DFT results

RuRb$_2$NOF$_5$ (space group I4mm, tetragonal) | BSE on r2SCAN | linear dichroism at the O 1s absorption edge: 9.62 Mb | E$_{CBM}$ − E$_{peak}$ for the first O K-edge XANES peak (BSE): 5.1 eV
SrO$_2$ (space group I4/mmm, tetragonal) | BSE on r2SCAN | linear dichroism at the O 1s absorption edge: 16.53 Mb | E$_{CBM}$ − E$_{peak}$ for the first O K-edge XANES peak (BSE): 5.0 eV
VAlO$_4$ (space group P$\bar{1}$, triclinic) | BSE on r2SCAN | linear dichroism at the O 1s absorption edge: 3.53 Mb | E$_{CBM}$ − E$_{peak}$ for the first O K-edge XANES peak (BSE): 3.3 eV
SbNOF₆ (space group R3) | BSE on r2SCAN | linear dichroism at the O 1s absorption edge: 15.80 Mb | E$_{CBM}$ − E$_{peak}$ for the first O K-edge XANES peak (BSE): 8.8 eV
Bi$_2$OF$_4$ (space group R$\bar{3}$m, rhombohedral) | BSE on r2SCAN | linear dichroism at the O 1s absorption edge: 4.72 Mb | E$_{CBM}$ − E$_{peak}$ for the first O K-edge XANES peak (BSE): 0.5 eV
OF$_9$P (space group R3, rhombohedral) | BSE on r2SCAN | linear dichroism at the O 1s absorption edge: 19.66 Mb | E$_{CBM}$ − E$_{peak}$ for the first O K-edge XANES peak (BSE): 4.3 eV
B$_3$O$_3$F$_3$ (space group R$\bar{3}$c, rhombohedral) | BSE on r2SCAN | linear dichroism at the O 1s absorption edge: 8.49 Mb | E$_{CBM}$ − E$_{peak}$ for the first O K-edge XANES peak (BSE): 3.6 eV
NbNOF$_6$ (space group I2$_1$3, cubic) | BSE on r2SCAN | linear dichroism at the O 1s absorption edge: 0.00 Mb | E$_{CBM}$ − E$_{peak}$ for the first O K-edge XANES peak (BSE): 7.9 eV